First-principles data

With DFT-r2SCAN, we obtain for the Np-Pt compound NpPt (Cmcm, No. 63) a C44 of 38.4 GPa, a C55 of 44.5 GPa and a C66 of 19.6 GPa.
With HSE06 + SOC, we obtain for BaZn(CO3)F2 (P63/m) a largest eigenvalue of the hole effective mass tensor of 33 m0, an effective hole mass for density of states calculations of 28 m0 and a VB effective density of states at 300 K of 3.7e+21 cm^-3.
Calculations on LiSr₃BiO₆ (lithium strontium bismuth oxide) (C2/c, No. 15) with r2SCAN + SOC yield a hole-band spin splitting of 0.00 meV, a k-linear spin-splitting coefficient of the valence band of 0.00 eV Å, a spin-orbit-induced spin splitting in the conduction band of 0.00 meV and a spin-splitting strength α in the conduction band of 0.00 eV Å.
Calculations on the Nb-Pd-Cu compound NbPdCu₄ (F4̄3m, No. 216) with DFT-r2SCAN yield a NN Cu–Cu separation of 2.39 Å, a nearest-neighbour bond length d(Nb–Cu) of 2.80 Å and a nearest-neighbour bond length d(Pd–Cu) of 2.80 Å.
With DFT-r2SCAN, we obtain for the Y-Ru-Pd-Al compound Y₂RuPdAl₄ (Amm2, No. 38) a C44 of 23.1 GPa, a C55 of 48.8 GPa and a C66 of 84.3 GPa.
Calculations on Ti6CoNi (I4/mmm) with DFT-r2SCAN yield a d(log moment)/d(log volume) of 5.63 and a bulk modulus of 125 GPa.
Calculations on trigonal dititanium carbide (R3̄m, No. 166) with DFT-r2SCAN yield a nearest-neighbour bond length d(Ti–C) of 2.11 Å.
Calculations on C₂₈H₂₆CuN₄O₁₀ (P1̄, No. 2) with r2SCAN+rVV10 yield a nearest-neighbour bond length d(H–O) of 0.97 Å, a nearest-neighbour bond length d(N–H) of 1.01 Å, a nearest-neighbour bond length d(H–C) of 1.08 Å, a nearest-neighbour bond length d(C–O) of 1.22 Å, a nearest-neighbour bond length d(N–C) of 1.33 Å and a NN C–C separation of 1.38 Å.